| Formula | Space group | Method | Remark | ΔE_f [eV/atom] | measured |
|---|---|---|---|---|---|
| V₃AlC₂ | P6₃/mmc | r²SCAN | - | -0.65 | - |
| ordered In₀.₇₅Ga₀.₂₅P | R3m | GGA-PBE | doubtful: it includes the strain energy of another functional's geometry | -0.27 | - |
| Nb₂CoCuSn₂ | P3m1 | GGA-PBEsol | - | -0.12 | - |
| KBiHf2O6 | Fm-3m | GGA-PBE | - | -2.47 | - |
| CsRbAl2BrCl5 | Imm2 | r²SCAN | doubtful: it includes the strain energy of another functional's geometry | -1.66 | - |
| PtSn₄ | Ccce | LDA | - | -0.32 | - |
| InGaS₃ | P6₃/mmc | GGA-PBE | - | -0.48 | - |
| Ca₂BiNbO₆ | Amm2 | MACE-MPA-0 (machine-learned potential) | - | -2.54 | - |
| CoIr3 | Pmmm | MACE-MPA-0 (machine-learned potential) | - | 0.02 | - |
| Fe₁₃Sn₃ | Pm-3m | SevenNet-0 (machine-learned potential) | - | 0.04 | - |
| LiNb2AgO6 | R32 | GGA-PBEsol | - | -2.27 | - |
| WTiSiGe | Pmm2 | r²SCAN | - | -0.17 | - |
| Ti4MoCN4 | Imm2 | SevenNet-0 (machine-learned potential) | - | -1.33 | - |
| ordered Hg₀.₅Zn₀.₅S | R-3m | GGA-PBE | - | -0.18 | - |
| ordered Mg₀.₂Zn₀.₈O | P6₃mc | GGA-PBEsol | - | -1.73 | - |
| TaW₄ | C2/m | GGA-PBE | doubtful: it includes the strain energy of another functional's geometry | -0.05 | - |
| InB₄N₅ | R3m | WC | doubtful: it includes the strain energy of another functional's geometry | -0.85 | - |
| Mn₂PBr | P3m1 | LDA | doubtful: the cell isn't fully relaxed | -0.05 | - |
| rhombohedral B₄C | R-3m | GGA-PBEsol | - | -0.03 | formation enthalpy = -71.1 kJ/mol (298.15 K) |
| CdHgSeTe | P3m1 | WC | - | -0.32 | - |
| VGeO4 | I41md | GGA-PBEsol | - | -2.09 | - |
| HfZr₂Se₆ | P-3m1 | GGA-PBEsol | - | -1.02 | - |
| KScTi₂O₆ | Amm2 | GGA-PBE | - | -2.90 | - |
| Pb₂HfSnO₆ | Fm-3m | SCAN | - | -2.23 | - |
| W₂MoReS₈ | Pmm2 | r²SCAN | doubtful: it includes the strain energy of another functional's geometry | -0.79 | - |
| Na2LuCoF7 | Imma | PBE+U | - | -3.37 | - |
| B2NP | P-6m2 | MACE-MPA-0 (machine-learned potential) | doubtful: it includes the strain energy of another functional's geometry | 0.08 | - |
| Al2InGaO6 | P-3m1 | MACE-MPA-0+D3(BJ) (machine-learned potential) | - | -2.55 | - |
| MgCd₂SeTe₂ | Cm | MACE-MPA-0+D3(BJ) (machine-learned potential) | - | -0.59 | - |
| HfWSiPd | Pmmm | GGA-PBE | - | -0.27 | - |
| AlB₃N₄ | Imm2 | PET-OMAD-S (machine-learned potential) | doubtful: it includes the strain energy of another functional's geometry | -0.89 | - |
| ZrMo₂O₈ | P-3m1 | LDA | - | -2.62 | - |